Computed values

Q: What does r²SCAN+rVV10 give for Ta8Ni (I4/mmm)?
A: The near-Fermi-level density of states (DOS, window half-width ≈ 0.2 eV) is 0.796 states/eV per atom.

Task: estimate the PBEsol+DMFT result for a film, in (010) orientation, of Ru2LaB2 (roughly 9 Å in thickness, outermost La sites occupied by Nd).
Answer: highest long-lived on-site d-electron moment in the paramagnetic (PM) phase 0.156 μ_B, largest unscreened (instantaneous) d-shell local moment 1.524 μ_B and quasi-particle mass in units of the bare band mass 1.139

Q: What does MACE-MPA-0 (machine-learned potential) give for PtPdNi2SiGe3 (Pm)?
A: The formation energy is -0.42 eV/atom.

Task: estimate the PBEsol result for AuCa5Si2 (Fmmm).
Answer: cell length a 10.65 Å, lattice parameter b 10.66 Å and lattice parameter c 14.84 Å